Calculated properties

- Ga4Ag2PdBa in #166, Cu_Pd, 1/4 substitution: optB88-vdW D(E) averaged from about 0.4 eV below to about 0.4 eV above EF 0.403 states/eV per atom